Computed values

Compound & Case & Theory & Remark & Result \\
\hline
the aqueous reaction CH3C(O)OOH + Si(OH)3(Si(GeH3)(SiH3)2) → CH3COOH + Si(OH)3(OSi(GeH3)(SiH3)2) & undissociated molecules at 1 mol/L in pure water, no explicit solvent & r2SCAN-D4/SMD//B3LYP-D4 & checked against only a few measurements & Gibbs free energy change for the reaction at 25 °C -496.0 kJ/mol \\
aqueous reaction H3PO4 + Si(OH)3(OSc(OH)2(H2O)) → Sc(OH)2(OP(O)(OH)2)(H2O) + Si(OH)4 & 1 molar in pure water, molecules treated as undissociated, explicit solvent omitted & ωB97M-V/C-PCM//B3LYP-D4 & checked against only a few measurements & Gibbs free energy change for the reaction at 25 °C -28.4 kJ/mol \\
H₂O₂ + Hf(OH)₃(NH₂) → NH₃ + Hf(OH)₃(OOH) (in water) & 1 molar in pure water, molecules treated as undissociated, explicit solvent omitted & ωB97M-V/SMD//B3LYP-D4 & checked against only a few measurements & Gibbs free energy change for the reaction at 25 °C -72.8 kJ/mol; Eel(products) − Eel(reactants) -81.6 kJ/mol \\
aqueous reaction HOCl + H16Si10 (SMILES [SiH2]1[SiH]2[SiH2][SiH]3[SiH2][SiH]1[SiH2][SiH]([SiH2]2)[SiH2]3) → HCl + H16OSi10 (SMILES O1[SiH2][SiH]2[SiH2][SiH]3[SiH2][SiH]1[SiH2][SiH]([SiH2]2)[SiH2]3) & 1 molar in pure water, molecules treated as undissociated, explicit solvent omitted & LC-ωPBE-D3(BJ)/SMD//B3LYP-D4 & checked against only a few measurements & Gibbs free energy change for the reaction at 25 °C -371.4 kJ/mol \\
aqueous reaction Si(CH3)2(OSiH3)(C(CH3)3) + H2O → Si(OH)(CH3)2(C(CH3)3) + SiH3(OH) & 1 molar in pure water, molecules treated as undissociated, explicit solvent omitted & r2SCAN-D4/SMD//B3LYP-D4 & checked against only a few measurements & Gibbs free energy change for the reaction at 25 °C 7.3 kJ/mol \\
the aqueous reaction H14F2Si10 (SMILES F[Si]1(F)[SiH]2[SiH2][SiH]3[SiH2][SiH]([SiH2]2)[SiH2][SiH]1[SiH2]3) + S(O)2(OH)(OOH) → H14F2OSi10 (SMILES F[Si]1(F)O[SiH]2[SiH2][SiH]3[SiH2][SiH]([SiH2]2)[SiH2][SiH]1[SiH2]3) + H2SO4 & undissociated molecules at 1 mol/L in pure water, no explicit solvent & ωB97M-V/C-PCM//B3LYP-D4 & checked against only a few measurements & Gibbs free energy change for the reaction at 25 °C -542.4 kJ/mol \\
HOCl + GeH₃(GeH₃) → HCl + GeH₃(OGeH₃) (in water) & 1 molar in pure water, molecules treated as undissociated, explicit solvent omitted & DLPNO-CCSD(T)/CBS//B3LYP-D4 plus ωB97M-V/SMD solvation & checked against only a few measurements & Gibbs free energy change for the reaction at 25 °C -262.7 kJ/mol \\
the aqueous reaction H3PO4 + H8O13Si8 (SMILES O[Si]12O[SiH]3O[SiH]4O[SiH]5O[SiH](O3)O[SiH](O[SiH](O5)O[SiH](O4)O1)O2) → H2O + H9O16PSi8 (SMILES O=P(O)(O)O[Si]12O[SiH]3O[SiH]4O[SiH]5O[SiH](O3)O[SiH](O[SiH](O5)O[SiH](O4)O1)O2) & undissociated molecules at 1 mol/L in pure water, no explicit solvent & ωB97M-V/SMD//B3LYP-D4 & checked against only a few measurements & Gibbs free energy change for the reaction at 25 °C 15.8 kJ/mol; Eel(products) − Eel(reactants) -7.2 kJ/mol \\
solution reaction HCl + SnF₃(OSi(OH)₃) → Si(OH)₄ + SnF₃Cl (solvent: water) & 1 molar in pure water, molecules treated as undissociated, explicit solvent omitted & LC-ωPBE-D3(BJ)/SMD//B3LYP-D4 & checked against only a few measurements & Gibbs free energy change for the reaction at 25 °C -48.4 kJ/mol \\
NH₂OH + Si(OH)₃(GeH₃) → Si(OH)₃(ONH₂) + GeH₄ (in water) & 1 molar in pure water, molecules treated as undissociated, explicit solvent omitted & ωB97M-V/SMD//B3LYP-D4 & checked against only a few measurements & Gibbs free energy change for the reaction at 25 °C -97.6 kJ/mol; Eel(products) − Eel(reactants) -94.4 kJ/mol \\
aqueous reaction HOOCCOOH + Al(OH)2(NHAl(OH)2(H2O))(H2O) → Al(OH)2(OC(O)(C(O)(OH)))(H2O) + Al(OH)2(NH2)(H2O) & 1 molar in pure water, molecules treated as undissociated, explicit solvent omitted & PBE0-D3(BJ)/SMD//B3LYP-D4 & checked against only a few measurements & Gibbs free energy change for the reaction at 25 °C -53.0 kJ/mol \\
H₂O + GeF(OH)(GeH₃)₂ → GeH₄ + GeF(OH)₂(GeH₃) (in water) & 1 molar in pure water, molecules treated as undissociated, explicit solvent omitted & PBE0-D3(BJ)/SMD//B3LYP-D4 & checked against only a few measurements & Gibbs free energy change for the reaction at 25 °C -12.7 kJ/mol \\